First-principles data

compound & symmetry & system & theory & result \\
\hline
Ga$_{4}$GeSb$_{2}$Se & I$\bar{4}$ & temperature: 300 & r²SCAN & maximum directional lattice thermal conductivity at 300 K from the Boltzmann transport equation with r2SCAN 10.65 W/(m K); mean κ$_{lat}$ at 300 K with no phonon–isotope scattering (r2SCAN phonon BTE) 10.24 W/(m K); r2SCAN BTE 4ph share of heat-carrying phonon scattering at T = 300 K 8.9 %; phonon MFP at 50% of cumulative κ$_{L}$ at 300 K from the Boltzmann transport equation with r2SCAN 115.3 nm; κ$_{L}$ along a at 300 K (BTE, r2SCAN) 10.65 W/(m K); phonon thermal conductivity along b at 300 K from r²SCAN Boltzmann transport calculations 10.65 W/(m K) \\
AgCuAl$_{2}$Se$_{4}$ & I$\bar{4}$2m & (1 0 2) facet & r²SCAN & specific surface energy 0.40 J m-2 \\
SbSe2 & C2/m & - & phonons at Γ and the response to a field (r²SCAN+rVV10) & ε$_{s}$ (AMSET input) 121.6; effective polar phonon energy 18 meV \\
Sc$_{5}$AsSe$_{5}$ & C2/m & - & GGA-PBEsol & intrinsic resistivity at 300 K 26.0 μΩ-cm \\